Simulation summary

Ca$_{5}$P$_{3}$F [P6$_{3}$/mcm]
functional: r2SCAN+rVV10
heat of formation: -1.85 eV/atom

BiScO$_{4}$ [Cmmm]
functional: r2SCAN
calculated Kane energy at the minimum direct band gap: 0.00 eV

LaGaTe$_{2}$ [P2$_{1}$/m]
functional: HSE06
phonon thermal conductivity along a at 300 K from the BTE with HSE06 force constants: 1.26 W/(m·K)
κ$_{ph}$,b (300 K, HSE06 BTE): 1.13 W/(m·K)
lattice thermal conductivity along the c axis at 300 K (BTE, HSE06): 1.21 W/(m·K)
HSE06 BTE mean free path Λ$_{50}$ at 50% thermal conductivity accumulation at 300 K: 29.4 nm
direction-averaged LTC in the isotopically pure limit at 300 K (phonon BTE at the HSE06 level): 1.20 W/(m·K)
HSE06-BTE ratio of four-phonon to total scattering for heat-conducting modes at T = 300 K: 19.0 %

LaScS$_{3}$ [Pnma]
functional: r2SCAN
shear modulus of elasticity: 38 GPa
Young's modulus of elasticity: 99 GPa

AgGaCr$_{4}$S$_{8}$ [F$\bar{4}$3m]
functional: r2SCAN
K$_{0}$: 91 GPa

Nd$_{2}$Cu$_{2}$Hg [P4/mbm]
functional: r2SCAN
heat of formation: -0.31 eV/atom

MnPdAs [P$\bar{6}$2m]
functional: r2SCAN
mass density: 8.10 g/cm3
decomposition energy (negative if stable): 30 meV atom⁻¹
cohesive energy per atom: 3.83 eV/atom
DOS at E$_{F}$: 0.29 per eV per atom

Li$_{3}$MnO$_{3}$ [P4$_{2}$/mnm]
functional: r2SCAN
shear modulus of elasticity: 39 GPa
Young's modulus of elasticity: 101 GPa

AgMg$_{2}$AlS$_{4}$ [Pmn2$_{1}$], temperature: 300
functional: r2SCAN+rVV10
c-axis lattice thermal conductivity at 300 K from the Boltzmann transport equation with r2SCAN: 2.81 W/(m·K)
κ$_{L}$ enhancement of the isotopically pure crystal over natural abundance at 300 K in r2SCAN with van der Waals interactions: 1.0 %

V2SiO4 [Fd-3m]
functional: r2SCAN+U with independent particles and r2SCAN+U's gap
ion-clamped dielectric constant within the independent-particle approximation (IPA): 4.48
α(589 nm): 0.00 per μm
photovoltaic efficiency limit for an absorber thickness of 30 nm: 3.51 %

ilmenite-type zinc tin trioxide [R$\bar{3}$]
functional: HSE06
phonon thermal conductivity along a at 300 K from the BTE with HSE06 force constants: 7.18 W/(m·K)
κ$_{ph}$,b (300 K, HSE06 BTE): 7.18 W/(m·K)
lattice thermal conductivity along the c axis at 300 K (BTE, HSE06): 4.96 W/(m·K)
HSE06 BTE mean free path Λ$_{50}$ at 50% thermal conductivity accumulation at 300 K: 37.9 nm
direction-averaged LTC in the isotopically pure limit at 300 K (phonon BTE at the HSE06 level): 6.51 W/(m·K)
HSE06-BTE ratio of four-phonon to total scattering for heat-conducting modes at T = 300 K: 13.8 %

K$_{3}$Ag$_{2}$ [C2/c]
functional: r2SCAN+rVV10
transport spin polarization (negative if minority spins dominate): 0.00 %
rms Fermi velocity: 4.84 10⁵ m/s
ω$_{p}$,min over all directions: 2.13 eV
ρ × λ: 42.9 10⁻¹⁶ Ω m²
product of bulk resistivity and mean free path along the most favourable axis: 34.4 10⁻¹⁶ Ω m²
ρλ figure of merit along the least favorable axis: 52.0 10⁻¹⁶ Ω m²

Ho$_{2}$Hg [I4/mmm]
functional: r2SCAN, from the optical spectrum
plasma frequency ω$_{p}$ of the free electrons: 3.38 eV

Mo$_{3}$As$_{2}$O$_{12}$ [P2$_{1}$/c]
functional: HSE06
atomic volume: 15.6 Å^3/atom

CuAlSeS [I212121]
functional: HSE06
calculated direct band gap: 2.67 eV
calculated E$_{g}$ (with SOC): 2.65 eV

CuAl$_{3}$As$_{2}$Se$_{2}$ [P$\bar{4}$m2]
functional: strained cells' stresses (r2SCAN)
longitudinal elastic modulus (AMSET input): 123 GPa

CaAuGa [Pnma]
functional: r2SCAN+rVV10
shear modulus of elasticity: 31 GPa
Young's modulus of elasticity: 82 GPa

Ba2HfS4 [I4/mmm], (001) surface
functional: r2SCAN+rVV10
surface energy per unit area: 0.49 J m-2

cubic boron nitride
functional: r2SCAN
lattice thermal conductivity along the a axis at 300 K from the Boltzmann transport equation with r2SCAN: 849.88 W/(m·K)
lattice thermal cond. κ$_{latt}$ ∥ b (T = 300 K, r2SCAN, Boltzmann eq.): 849.88 W/(m·K)
c-axis lattice thermal conductivity at 300 K from the Boltzmann transport equation with r2SCAN: 849.88 W/(m·K)
phonon MFP at 50% of cumulative κ$_{L}$ at 300 K from the Boltzmann transport equation with r2SCAN: 316.6 nm
average lattice thermal conductivity κ$_{L}$ at 300 K without isotope scattering (Boltzmann transport equation, r2SCAN): 1879.36 W/(m·K)
four-phonon scattering rate of heat-carrying phonons normalized to their total rate at 300 K (Boltzmann equation, r2SCAN functional): 1.0 %
observed: thermal conductivity 760 W/(m K) (cubic, 300 K)

ordered Mg$_{0.25}$Zn$_{0.75}$S [P$\bar{4}$3m]
functional: r2SCAN+rVV10
lattice thermal conductivity along the a axis at 300 K from the Boltzmann transport equation with r2SCAN: 20.88 W/(m·K)
lattice thermal cond. κ$_{latt}$ ∥ b (T = 300 K, r2SCAN, Boltzmann eq.): 20.88 W/(m·K)
c-axis lattice thermal conductivity at 300 K from the Boltzmann transport equation with r2SCAN: 20.88 W/(m·K)
phonon MFP at 50% of cumulative κ$_{L}$ at 300 K from the Boltzmann transport equation with r2SCAN: 283.7 nm
average lattice thermal conductivity κ$_{L}$ at 300 K without isotope scattering (Boltzmann transport equation, r2SCAN): 21.85 W/(m·K)
four-phonon scattering rate of heat-carrying phonons normalized to their total rate at 300 K (Boltzmann equation, r2SCAN functional): 13.7 %

Dy$_{6}$Mn$_{23}$ [Fm$\bar{3}$m]
functional: r2SCAN
remark: 4f levels left out
calculated bandgap energy: 0.00 eV

Ag2GaBSe4 [I-4]
functional: r2SCAN
mass density: 5.78 g/cm3
decomposition energy (negative if stable): 29 meV atom⁻¹
cohesive energy per atom: 3.44 eV/atom

MgGa2N2 [R-3m]
functional: r2SCAN
max. principal κ$_{L}$ (300 K, BTE, r2SCAN): 23.09 W/(m·K)

AgMgGaTe$_{3}$ [C222$_{1}$]
functional: r2SCAN
shear modulus of elasticity: 16 GPa
Young's modulus of elasticity: 42 GPa